Simulation summary

| formula | symmetry | method | remark | energy of mixing from Si and Bi in the Pm-3m structure [meV/atom] |
|---|---|---|---|---|
| Bi5Si3 | Pm-3m | PBEsol | doubtful: the cell and its end members may not have kept one structure | 264.6 |